DFT results

PBEsol run on ILi2NiO6 in R3, No. 146, Cu_Ni center, 1 in 4 (remark: doubtful: the cell isn't fully relaxed) finished: substitution energy E_sub = 0.9 eV
rVV10 run on titanium silicide Ti5Si3 in P63/mcm, No. 193, Sb_Si center, 1 in 18 (remark: doubtful: it includes the strain energy of another functional's geometry) finished: substitution energy E_sub = 1.2 eV
HSE06 run on Ba2O7Si2Zn in C2/c, No. 15, Cl_O center (site 4 of 4), 1 in 14 finished: substitution energy E_sub = 4.9 eV
HSE06 run on L12 Ni3Ge in Pm-3m, Re substituting for Ni, 1 in 24 finished: substitution energy E_sub = 1.8 eV
HSE06 run on strontium calcium silicide SrCaSi4 in P-3m1, No. 164, Na_Ca center, 1 in 4 (remark: doubtful: it includes the strain energy of another functional's geometry) finished: substitution energy E_sub = 1.2 eV
MACE-MPA-0 (machine-learned potential) run on Ti4Nb2CN5 in C2/m, O substituting for N (site 3 of 3), 1 in 15 finished: substitution energy E_sub = -1.4 eV
PBEsol run on MgHg2STe2 in Cm, Cl substituting for Te (next to 3 Hg and 1 Mg), 1 in 12 finished: substitution energy E_sub = -0.5 eV
HSE06 run on Mg-Hf-In compound Mg2HfIn in P4/mmm, No. 123, Nb_Hf center, 1 in 8 finished: substitution energy E_sub = 0.5 eV